Task: estimate the HSE result for SrMoTeO6 (P312) (remark: without LO-TO splitting).
Answer: maximum zone-center phonon frequency (no LO-TO splitting) 727 cm^-1

Q: What does PET-MAD-S 1.6 (machine-learned potential) give for BaSrAl4Se4Te4 (No. 21) (remark: without LO-TO splitting)?
A: The maximum zone-center phonon frequency (no LO-TO splitting) is 407 cm^-1.

Q: What does rVV10 give for C7H6N4S (No. 2) (at 1.5 gigapascals) (remark: without LO-TO splitting)?
A: The maximum zone-center phonon frequency (no LO-TO splitting) is 3064 cm^-1.

Task: estimate the PET-OMAD-S (machine-learned potential) result for MgZn6Se5Te2 (R3m) (remark: without LO-TO splitting).
Answer: maximum zone-center phonon frequency (no LO-TO splitting) 324 cm^-1